DFT results

We ran PBE+D3 on tetragonal Al3PAs2(100) surface in I-4m2 (7.9 Å film) and found that its electron affinity is 4.3 eV.
When a neutral Sb vacancy in La4Sb3 in I-43d (28-atom cell, La-rich) is calculated with DFT-r2SCAN (remark: doubtful: it includes the strain energy of another functional's geometry), the defect formation energy is 1.0 eV.